Task: estimate the G0W0@ωB97X-D3(BJ)//ωB97X-D3(BJ) result for gaseous GeH(OMe)2 (name: hydridodimethoxogermanium) (remark: not checked against measurements).
Answer: binding energy of occupied level 13 (counted from the highest, with levels of like energy grouped) 16.0 eV, binding energy of occupied level 14 (counted from the highest, with levels of like energy grouped) 16.1 eV, binding energy of occupied level 15 (counted from the highest, with levels of like energy grouped) 17.9 eV, binding energy of occupied level 16 (counted from the highest, with levels of like energy grouped) 18.2 eV, binding energy of occupied level 17 (counted from the highest, with levels of like energy grouped) 22.3 eV and binding energy of occupied level 18 (counted from the highest, with levels of like energy grouped) 30.5 eV

Q: What does G0W0@ωB97X-D3(BJ)//ωB97X-D3(BJ) give for gaseous SnF(OH)2 (name: fluorodihydroxotin) (remark: not checked against measurements)?
A: The binding energy of occupied level 13 (counted from the highest, with levels of like energy grouped) is 31.1 eV and the binding energy of occupied level 14 (counted from the highest, with levels of like energy grouped) is 35.1 eV.

Task: estimate the G0W0@ωB97X-D3(BJ)//ωB97X-D3(BJ) result for gaseous Ir(NMe2)2 (name: bis(dimethylamido)iridium) (remark: not checked against measurements).
Answer: binding energy of occupied level 13 (counted from the highest, with levels of like energy grouped) 15.1 eV, binding energy of occupied level 14 (counted from the highest, with levels of like energy grouped) 15.5 eV, binding energy of occupied level 15 (counted from the highest, with levels of like energy grouped) 15.6 eV, binding energy of occupied level 16 (counted from the highest, with levels of like energy grouped) 16.3 eV, binding energy of occupied level 17 (counted from the highest, with levels of like energy grouped) 19.9 eV and binding energy of occupied level 18 (counted from the highest, with levels of like energy grouped) 20.4 eV

Q: What does G0W0@ωB97X-D3(BJ)//ωB97X-D3(BJ) give for gaseous Ru(allyl)Br(CO)3 (name: (allyl)bromotricarbonylruthenium) (remark: not checked against measurements)?
A: The binding energy of occupied level 13 (counted from the highest, with levels of like energy grouped) is 19.2 eV, the binding energy of occupied level 14 (counted from the highest, with levels of like energy grouped) is 19.4 eV, the binding energy of occupied level 15 (counted from the highest, with levels of like energy grouped) is 19.5 eV, the binding energy of occupied level 16 (counted from the highest, with levels of like energy grouped) is 22.3 eV, the binding energy of occupied level 17 (counted from the highest, with levels of like energy grouped) is 22.4 eV and the binding energy of occupied level 18 (counted from the highest, with levels of like energy grouped) is 25.9 eV.

Task: estimate the G0W0@ωB97X-D3(BJ)//ωB97X-D3(BJ) result for gaseous ScCl2(NEt2) (name: dichloro(diethylamido)scandium) (remark: not checked against measurements).
Answer: binding energy of occupied level 13 (counted from the highest, with levels of like energy grouped) 16.0 eV, binding energy of occupied level 14 (counted from the highest, with levels of like energy grouped) 16.8 eV, binding energy of occupied level 15 (counted from the highest, with levels of like energy grouped) 16.9 eV, binding energy of occupied level 16 (counted from the highest, with levels of like energy grouped) 19.7 eV, binding energy of occupied level 17 (counted from the highest, with levels of like energy grouped) 21.1 eV and binding energy of occupied level 18 (counted from the highest, with levels of like energy grouped) 23.5 eV

Task: estimate the G0W0@ωB97X-D3(BJ)//ωB97X-D3(BJ) result for gaseous P(NEt2)2(OH) (name: bis(diethylamino)(hydroxy)phosphine).
Answer: binding energy of occupied level 13 (counted from the highest, with levels of like energy grouped) 14.5 eV, binding energy of occupied level 14 (counted from the highest, with levels of like energy grouped) 14.8 eV, binding energy of occupied level 15 (counted from the highest, with levels of like energy grouped) 15.3 eV, binding energy of occupied level 16 (counted from the highest, with levels of like energy grouped) 15.9 eV, binding energy of occupied level 17 (counted from the highest, with levels of like energy grouped) 16.5 eV and binding energy of occupied level 18 (counted from the highest, with levels of like energy grouped) 16.9 eV

Q: What does G0W0@ωB97X-D3(BJ)//ωB97X-D3(BJ) give for gaseous MoHF4 (name: tetrafluorohydridomolybdenum) (remark: not checked against measurements)?
A: The binding energy of occupied level 13 (counted from the highest, with levels of like energy grouped) is 18.6 eV, the binding energy of occupied level 14 (counted from the highest, with levels of like energy grouped) is 35.6 eV, the binding energy of occupied level 15 (counted from the highest, with levels of like energy grouped) is 36.4 eV, the binding energy of occupied level 16 (counted from the highest, with levels of like energy grouped) is 37.1 eV and the binding energy of occupied level 17 (counted from the highest, with levels of like energy grouped) is 37.8 eV.

Q: What does G0W0@ωB97X-D3(BJ)//ωB97X-D3(BJ) give for gaseous IrFCl (name: chlorofluoroiridium) (remark: not checked against measurements)?
A: The binding energy of occupied level 13 (counted from the highest, with levels of like energy grouped) is 17.2 eV, the binding energy of occupied level 14 (counted from the highest, with levels of like energy grouped) is 25.7 eV and the binding energy of occupied level 15 (counted from the highest, with levels of like energy grouped) is 35.9 eV.

Q: What does G0W0@ωB97X-D3(BJ)//ωB97X-D3(BJ) give for gaseous BrF2 (name: bromine difluoride) (remark: not checked against measurements)?
A: The binding energy of occupied level 13 (counted from the highest, with levels of like energy grouped) is 26.1 eV, the binding energy of occupied level 14 (counted from the highest, with levels of like energy grouped) is 27.1 eV, the binding energy of occupied level 15 (counted from the highest, with levels of like energy grouped) is 36.4 eV and the binding energy of occupied level 16 (counted from the highest, with levels of like energy grouped) is 37.0 eV.

Task: estimate the G0W0@ωB97X-D3(BJ)//ωB97X-D3(BJ) result for gaseous BMe2(NHtBu) (name: (tert-butylamino)dimethylborane).
Answer: binding energy of occupied level 13 (counted from the highest, with levels of like energy grouped) 16.9 eV and binding energy of occupied level 14 (counted from the highest, with levels of like energy grouped) 18.7 eV

Task: estimate the G0W0@ωB97X-D3(BJ)//ωB97X-D3(BJ) result for gaseous MoO2Cl(NMe2) (name: chloro(dimethylamido)dioxomolybdenum) (remark: not checked against measurements).
Answer: binding energy of occupied level 13 (counted from the highest, with levels of like energy grouped) 16.6 eV, binding energy of occupied level 14 (counted from the highest, with levels of like energy grouped) 17.0 eV, binding energy of occupied level 15 (counted from the highest, with levels of like energy grouped) 21.2 eV, binding energy of occupied level 16 (counted from the highest, with levels of like energy grouped) 24.0 eV, binding energy of occupied level 17 (counted from the highest, with levels of like energy grouped) 24.4 eV and binding energy of occupied level 18 (counted from the highest, with levels of like energy grouped) 27.9 eV

Task: estimate the G0W0@ωB97X-D3(BJ)//ωB97X-D3(BJ) result for gaseous WOCl4 (name: tetrachlorooxotungsten) (remark: not checked against measurements).
Answer: binding energy of occupied level 13 (counted from the highest, with levels of like energy grouped) 30.0 eV